First-principles data

r2SCAN+rVV10 with HSE06 band edges predicts that a cubic cobalt disilicide (111) contact to hexagonal boron nitride (0001) (remark: this method failed a lab check: a barrier's change between two metals on one substrate) has an n-SBH of 3.67 eV and a p-SBH of 1.85 eV.
r2SCAN+rVV10 with HSE06 band edges predicts that Fm-3m CoSi2(111) on P-3m1 MgO2H2(0001) (remark: this method failed a lab check: a barrier's change between two metals on one substrate) has an n-SBH of 5.27 eV and a p-SBH of 1.27 eV.
r2SCAN+rVV10 with HSE06 band edges gives monolayer GaSe on Sb(01-12) (remark: this method failed a lab check: a barrier's change between two contacts, against spectra) an n-SBH of 0.752 eV and a p-SBH of 2.24 eV.
r2SCAN with HSE06 band edges predicts that NiGe on Si(110) has an n-SBH of 0.570 eV and a p-SBH of 0.549 eV.
r2SCAN+rVV10 with HSE06 band edges gives a hexagonal titanium(0001) contact to cubic boron nitride (110) (remark: this method failed a lab check: a barrier's change between two metals on one substrate) an n-SBH of 3.24 eV and a p-SBH of 2.55 eV.
r2SCAN+rVV10 with HSE06 band edges predicts that monolayer zirconium disulfide in contact with graphite (remark: this method failed a lab check: a barrier's change between two contacts, against spectra) has an n-SBH of 0.253 eV and a p-SBH of 1.73 eV.
r2SCAN+rVV10 with HSE06 band edges gives a hexagonal manganese arsenide (10-10) contact to cubic strontium titanate (110), lattice match 4 (remark: this method failed a lab check: a barrier's change between two metals on one substrate) an n-SBH of 0.110 eV and a p-SBH of 3.23 eV.
r2SCAN+rVV10 with HSE06 band edges predicts that monolayer zirconium nitride chloride in contact with platinum(111) (remark: this method failed a lab check: a barrier's change between two contacts, against spectra) has an n-SBH of 0.667 eV and a p-SBH of 2.21 eV.
r2SCAN with HSE06 band edges predicts that an yttrium monosilicide contact to SiGe(110) has an n-SBH of 0.707 eV and a p-SBH of 0.327 eV.
r2SCAN+rVV10 with HSE06 band edges predicts that an orthorhombic IrGe(011) contact to cubic gallium antimonide (110) (remark: this method failed a lab check: a barrier's change between two metals on one substrate) has an n-SBH of 0.620 eV and a p-SBH of -0.00614 eV.
r2SCAN+rVV10 with HSE06 band edges gives a tetragonal Hf3Te2(001) contact to rhombohedral alumina(11-23) (remark: this method failed a lab check: a barrier's change between two metals on one substrate) an n-SBH of 5.66 eV and a p-SBH of 2.53 eV.
r2SCAN+rVV10 with HSE06 band edges gives a cubic rhodium silicide (100) contact to cubic indium oxide (100) (remark: this method failed a lab check: a barrier's change between two metals on one substrate) an n-SBH of -0.266 eV and a p-SBH of 2.87 eV.
r2SCAN+rVV10 with HSE06 band edges predicts that a trigonal hafnium ditelluride (0001) contact to cubic aluminum arsenide (111)B, lattice match 3 (remark: this method failed a lab check: a barrier's change between two metals on one substrate) has an n-SBH of 1.77 eV and a p-SBH of 0.206 eV.
r2SCAN+rVV10 with HSE06 band edges predicts that a tetragonal copper dialuminide (110) contact to orthorhombic AlGaN2(100) [wurtzite (11-20)] (remark: this method failed a lab check: a barrier's change between two metals on one substrate) has an n-SBH of 1.74 eV and a p-SBH of 2.65 eV.
r2SCAN with HSE06 band edges gives a beryllium contact to zinc telluride (001) (remark: this method failed a lab check: a barrier's change between two contacts on one III–V crystal; this method failed a lab check: a barrier's change between two nitrides or other such compounds on Si or Ge) an n-SBH of 1.33 eV and a p-SBH of 0.625 eV.
r2SCAN+rVV10 with HSE06 band edges gives a fcc palladium(100) contact to hexagonal gallium nitride (10-10) (remark: this method failed a lab check: a barrier's change between two metals on one substrate) an n-SBH of 1.72 eV and a p-SBH of 1.48 eV. As measured, Pd on GaN has a Schottky barrier for electrons of 0.94 eV (chemically cleaned, air-exposed surface, C-V) and a Schottky barrier for holes of 1.5 eV (p-type, chemically cleaned, air-exposed, SXPS).